[DFT-r2SCAN] Fe7Co3Al10 (space group P2/m), (106) surface: vacuum work function = 4.73 eV